At the r2SCAN+rVV10 level, one vanadium atom on an unsupported, defect-free monolayer of InSe (where the adatom comes to rest) (remark: the spin state depends on the k-mesh) shows a Hirshfeld moment of V of 3.49 μB and a net spin moment of 5 μB.